DFT results

- Mo3PtRh2 (P-6m2), on the lattice of Mo3Rh2Ni: HSE06 lowest zone-centre optic mode frequency (negative when imaginary) 76.53 1/cm
- Co9Ta2Ti (P-3m1), +1.5% biaxial strain in the (0001) plane: EAM (force field) lowest zone-centre optic mode frequency (negative when imaginary) 92.19 1/cm
- SrCaAuGa (R3m): SevenNet-l3i5 (machine-learned potential) lowest zone-centre optic mode frequency (negative when imaginary) 64.28 1/cm
- CdF6NaSc (P3): HSE06 lowest zone-centre optic mode frequency (negative when imaginary) 55.62 1/cm